Calculated properties

With r2SCAN+D3(BJ), we obtain for the (100) surface of K2CdSnS4 (C2) (17.7 Å film) an ionization energy of 6.09 eV.

With HSE06, we obtain for the RbTlS (11-20) surface (P3m1) (thickness t = 8.6 Å) an ionization energy of 3.87 eV.